Calculated properties

AlCu2InTe4 (I-42m), (100) surface, 12.2 Å film by HISS => calculated electronic band gap 1.62 eV
rock-salt GaN (Fm-3m), Be substituting for Ga, 1 in 27 by GGA-PBEsol => substitutional energy 0.33 eV